Calculated properties

## glassy LaHfON (23.6 at.% La, 16.4 at.% Hf, 43.1 at.% O and 16.8 at.% N)
r2SCAN+rVV10 results
remark: a learned potential made the glass
harmonic lattice specific heat CV at 100 K: 0.141 J g⁻¹ K⁻¹
harmonic lattice specific heat CV at 150 K: 0.198 J g⁻¹ K⁻¹
harmonic lattice specific heat CV at 200 K: 0.238 J g⁻¹ K⁻¹
harmonic lattice specific heat CV at 250 K: 0.266 J g⁻¹ K⁻¹
harmonic lattice specific heat CV at 300 K: 0.285 J g⁻¹ K⁻¹
harmonic lattice specific heat CV at 400 K: 0.309 J g⁻¹ K⁻¹

## glassy Se-Si-Ge (15 at.% Si and 5 at.% Ge, balance Se)
r2SCAN+rVV10 results
remark: a learned potential made the glass
harmonic lattice specific heat CV at 100 K: 0.224 J g⁻¹ K⁻¹
harmonic lattice specific heat CV at 150 K: 0.270 J g⁻¹ K⁻¹
harmonic lattice specific heat CV at 200 K: 0.297 J g⁻¹ K⁻¹
harmonic lattice specific heat CV at 250 K: 0.313 J g⁻¹ K⁻¹
harmonic lattice specific heat CV at 300 K: 0.323 J g⁻¹ K⁻¹
harmonic lattice specific heat CV at 400 K: 0.335 J g⁻¹ K⁻¹

## glassy (Zr0.59Hf0.41)O2
r2SCAN+rVV10 results
remark: a learned potential made the glass
harmonic lattice specific heat CV at 100 K: 0.142 J g⁻¹ K⁻¹
harmonic lattice specific heat CV at 150 K: 0.220 J g⁻¹ K⁻¹
harmonic lattice specific heat CV at 200 K: 0.280 J g⁻¹ K⁻¹
harmonic lattice specific heat CV at 250 K: 0.325 J g⁻¹ K⁻¹
harmonic lattice specific heat CV at 300 K: 0.357 J g⁻¹ K⁻¹
harmonic lattice specific heat CV at 400 K: 0.398 J g⁻¹ K⁻¹

## amorphous As13Se87
r2SCAN+rVV10 results
remark: a learned potential made the glass
harmonic lattice specific heat CV at 100 K: 0.230 J g⁻¹ K⁻¹
harmonic lattice specific heat CV at 150 K: 0.269 J g⁻¹ K⁻¹
harmonic lattice specific heat CV at 200 K: 0.287 J g⁻¹ K⁻¹
harmonic lattice specific heat CV at 250 K: 0.297 J g⁻¹ K⁻¹
harmonic lattice specific heat CV at 300 K: 0.303 J g⁻¹ K⁻¹
harmonic lattice specific heat CV at 400 K: 0.310 J g⁻¹ K⁻¹

## melt-quenched amorphous Fe-B-Co (21 at.% B and 12 at.% Co, balance Fe)
DFT-r2SCAN results
remark: a learned potential made the glass
harmonic lattice specific heat CV at 500 K: 0.501 J g⁻¹ K⁻¹
harmonic lattice specific heat CV at 600 K: 0.510 J g⁻¹ K⁻¹

## glassy Te-Sb (34 at.% Sb, balance Te)
r2SCAN+rVV10 results
remark: a learned potential made the glass
harmonic lattice specific heat CV at 500 K: 0.197 J g⁻¹ K⁻¹
harmonic lattice specific heat CV at 600 K: 0.198 J g⁻¹ K⁻¹

## glassy tin zinc zirconium tungsten oxide (Zn/(Sn+Zn+Zr+W) = 0.23, Zr/(Sn+Zn+Zr+W) = 0.14, W/(Sn+Zn+Zr+W) = 0.09)
r2SCAN+rVV10 results
remark: a learned potential made the glass
harmonic lattice specific heat CV at 100 K: 0.168 J g⁻¹ K⁻¹
harmonic lattice specific heat CV at 150 K: 0.248 J g⁻¹ K⁻¹
harmonic lattice specific heat CV at 200 K: 0.310 J g⁻¹ K⁻¹
harmonic lattice specific heat CV at 250 K: 0.357 J g⁻¹ K⁻¹
harmonic lattice specific heat CV at 300 K: 0.391 J g⁻¹ K⁻¹
harmonic lattice specific heat CV at 400 K: 0.435 J g⁻¹ K⁻¹

## amorphous BaTiO3
r2SCAN+rVV10 results
remark: a learned potential made the glass
harmonic lattice specific heat CV at 100 K: 0.212 J g⁻¹ K⁻¹
harmonic lattice specific heat CV at 150 K: 0.291 J g⁻¹ K⁻¹
harmonic lattice specific heat CV at 200 K: 0.348 J g⁻¹ K⁻¹
harmonic lattice specific heat CV at 250 K: 0.390 J g⁻¹ K⁻¹
harmonic lattice specific heat CV at 300 K: 0.421 J g⁻¹ K⁻¹
harmonic lattice specific heat CV at 400 K: 0.460 J g⁻¹ K⁻¹